Computed values

DFT-r2SCAN predicts that hexagonal Mg$_2$SnN (P6$_3$/mmc) has a nearest neighbours (Mg–N) of 2.12 Å and a nearest neighbours (Sn–Sn) of 3.22 Å. DFT-r2SCAN gives Ca2Ir2Sn (C2/c) a nearest neighbours (Ir–Ir) of 2.46 Å, a nearest neighbours (Ir–Sn) of 2.66 Å and a nearest neighbours (Ca–Ir) of 3.00 Å. DFT-r2SCAN gives Y2AgIn3 (Fmmm) a nearest neighbours (Ag–In) of 2.74 Å and a nearest neighbours (Y–In) of 3.30 Å. r2SCAN+rVV10 predicts that monoclinic CuAl$_5$Te$_8$ (C2) has a nearest neighbours (Cu–Te) of 2.58 Å and a nearest neighbours (Al–Te) of 2.59 Å. r2SCAN+U gives rhombohedral Zn$_2$CoF$_6$ (R3) a nearest neighbours (Zn–F) of 1.99 Å and a nearest neighbours (Co–F) of 2.00 Å. DFT-r2SCAN predicts that Ba2PdCuZn6 (Fm-3m) has a nearest neighbours (Cu–Zn) of 2.37 Å, a nearest neighbours (Pd–Zn) of 2.46 Å and a nearest neighbours (Ba–Zn) of 3.42 Å. DFT-r2SCAN gives monoclinic Ca$_2$Ir$_2$Zn (C2/c) a nearest neighbours (Ir–Ir) of 2.52 Å, a nearest neighbours (Ir–Zn) of 2.54 Å and a nearest neighbours (Ca–Ir) of 2.98 Å. DFT-r2SCAN gives tetragonal YScRh$_4$Ga$_2$ (P4/mmm) a nearest neighbours (Rh–Ga) of 2.69 Å, a nearest neighbours (Sc–Rh) of 2.69 Å and a nearest neighbours (Y–Rh) of 2.77 Å. DFT-r2SCAN gives tetragonal CsCu$_2$Se$_2$ (I4/mmm) a nearest neighbours (Cu–Se) of 2.46 Å and a nearest neighbours (Cs–Se) of 3.66 Å. DFT-r2SCAN predicts that monoclinic RbLiZnH$_4$ (P2$_1$/m) has a nearest neighbours (Zn–H) of 1.61 Å, a nearest neighbours (Li–H) of 1.82 Å and a nearest neighbours (Rb–H) of 2.80 Å. r2SCAN+rVV10 predicts that IrCs$_3$Cl$_7$ (No. 127) has a nearest neighbours (Ir–Cl) of 2.31 Å and a nearest neighbours (Cs–Cl) of 3.41 Å. DFT-r2SCAN gives tetragonal Ti$_2$Ge (P4/nmm) a nearest neighbours (Ti–Ge) of 2.62 Å and a nearest neighbours (Ti–Ti) of 2.62 Å. DFT-r2SCAN gives orthorhombic Zn$_3$Al$_2$ (Fddd) a nearest neighbours (Zn–Zn) of 2.66 Å and a nearest neighbours (Zn–Al) of 2.67 Å. r2SCAN+U gives orthorhombic SrCa$_7$Mn$_6$Ti$_2$O$_{24}$ (Amm2) a nearest neighbours (Mn–O) of 1.87 Å, a nearest neighbours (Ti–O) of 1.91 Å, a nearest neighbours (Ca–O) of 2.31 Å and a nearest neighbours (Sr–O) of 2.40 Å. r2SCAN+rVV10 gives tetragonal Sc$_2$HfSb$_3$ (I4/mmm) a nearest neighbours (Hf–Sb) of 2.89 Å and a nearest neighbours (Sc–Sb) of 2.91 Å. r2SCAN+rVV10 gives triclinic C$_{14}$H$_{15}$NO$_2$ (P$\bar{1}$) a nearest neighbours (C–H) of 1.08 Å, a nearest neighbours (C–O) of 1.36 Å, a nearest neighbours (C–N) of 1.37 Å and a nearest neighbours (C–C) of 1.38 Å. DFT-r2SCAN gives orthorhombic Sc$_7$Pt$_2$Te$_2$ (Imm2) a nearest neighbours (Sc–Pt) of 2.68 Å and a nearest neighbours (Sc–Te) of 2.93 Å. r2SCAN+rVV10 gives SmCa$_3$Sb$_3$ (No. 9) a nearest neighbours (Sm–Sb) of 3.11 Å and a nearest neighbours (Ca–Sb) of 3.14 Å. r2SCAN+U gives rhombohedral K$_2$Mn(OH)$_6$ (R$\bar{3}$) a nearest neighbours (O–H) of 0.97 Å, a nearest neighbours (Mn–O) of 1.92 Å and a nearest neighbours (K–O) of 2.73 Å. DFT-r2SCAN gives trigonal Na$_{14}$Mg$_2$S$_9$ (P$\bar{3}$) a nearest neighbours (Mg–S) of 2.48 Å and a nearest neighbours (Na–S) of 2.76 Å. r2SCAN+U predicts that triclinic Li$_2$SrPuBr$_8$ (P$\bar{1}$) has a nearest neighbours (Li–Br) of 2.49 Å, a nearest neighbours (Pu–Br) of 2.73 Å and a nearest neighbours (Sr–Br) of 3.00 Å. DFT-r2SCAN gives rhombohedral LaPt$_2$In (R$\bar{3}$m) a nearest neighbours (Pt–In) of 2.75 Å and a nearest neighbours (La–Pt) of 3.09 Å. DFT-r2SCAN gives orthorhombic Sr$_2$ZnGa$_3$ (Fmmm) a nearest neighbours (Ga–Ga) of 2.49 Å, a nearest neighbours (Zn–Ga) of 2.51 Å and a nearest neighbours (Sr–Zn) of 3.42 Å. DFT-r2SCAN gives tetragonal Sc$_5$CuIn$_4$ (P4/mmm) a nearest neighbours (Sc–Cu) of 2.79 Å and a nearest neighbours (Sc–In) of 3.11 Å. r2SCAN+U gives Tl2HgUBr8 (P2/m) a nearest neighbours (Hg–Br) of 2.46 Å, a nearest neighbours (U–Br) of 2.78 Å and a nearest neighbours (Tl–Br) of 3.19 Å. DFT-r2SCAN predicts that orthorhombic Mg$_2$Zr$_3$PdPt$_2$Al (Amm2) has a nearest neighbours (Pd–Al) of 2.50 Å, a nearest neighbours (Mg–Pd) of 2.63 Å, a nearest neighbours (Pt–Al) of 2.72 Å and a nearest neighbours (Zr–Pt) of 2.82 Å. DFT-r2SCAN gives rhombohedral Sc$_4$PdZnAl$_2$ (R$\bar{3}$m) a nearest neighbours (Sc–Pd) of 2.89 Å, a nearest neighbours (Sc–Al) of 2.90 Å and a nearest neighbours (Sc–Zn) of 2.91 Å. r2SCAN+U+rVV10 predicts that RbNiInCl6 (P312) has a nearest neighbours (Ni–Cl) of 2.42 Å, a nearest neighbours (In–Cl) of 2.52 Å and a nearest neighbours (Rb–Cl) of 3.23 Å. r2SCAN+U predicts that LiV3O3F7 (P1) has a nearest neighbours (V–O) of 1.61 Å, a nearest neighbours (V–F) of 1.81 Å and a nearest neighbours (Li–F) of 1.83 Å. r2SCAN+rVV10 predicts that C13H18N2O3Sn (P-1) has a nearest neighbours (H–C) of 1.08 Å, a nearest neighbours (C–O) of 1.28 Å, a nearest neighbours (N–C) of 1.30 Å, a nearest neighbours (C–C) of 1.37 Å and a nearest neighbours (Sn–C) of 2.13 Å. DFT-r2SCAN gives tetragonal TiFe$_2$Pt (P4/mmm) a nearest neighbours (Fe–Pt) of 2.67 Å and a nearest neighbours (Ti–Fe) of 2.67 Å. DFT-r2SCAN gives cubic Ba$_2$YbIrO$_6$ (Fm$\bar{3}$m) a nearest neighbours (Ir–O) of 1.96 Å, a nearest neighbours (Yb–O) of 2.19 Å and a nearest neighbours (Ba–O) of 2.94 Å.